Calculated properties

crystal, space group, case, method, remark, result
2H-NbSe2, -, "Zr_Nb, 1 in 8", HSE06+D3(BJ), doubtful: it includes the strain energy of another functional's geometry, substitutional energy -1.11 eV
MgZr2In, I4/mmm, -, r2SCAN+SOC, doubtful: it includes the strain energy of another functional's geometry, formation energy -0.24 eV atom⁻¹
rhombohedral Ga2Ir2Ta2Zr, R-3m, "Ir_Ta^0, 28-atom cell, from the pure elements", MS0, doubtful: it includes the strain energy of another functional's geometry, ΔE_f 0.34 eV
MgNi2Al, Fm-3m, -, PBEsol, -, D(E) averaged from about 0.4 eV below to about 0.4 eV above E_F 0.553 states/eV per atom
trigonal AsTe2, P-3m1, "(10-10) surface plane, 14.3 Å film", HISS, -, work function φ 4.79 eV
hexagonal CoKCl3, P63/mmc, "(10-10) surface plane, 5.9 Å film", PBEsol+DMFT, -, computed E_gap 4.39 eV
monoclinic Ga3Al2NP4, C2, -, r2SCAN, -, formation energy -0.63 eV atom⁻¹
cubic BiInRh, F-43m, -, r2SCAN, -, volume per atom 22.8 Å^3/atom